Calculated properties

formula; symmetry; method; average volume per atom [Å³/atom]
rhombohedral rubidium sodium indium bromide (RbNaIn₂Br₆); R3; r²SCAN+rVV10; 34
orthorhombic Y-Rh-Au-In compound Y₂RhAuIn₄; Amm2; r2SCAN meta-GGA; 22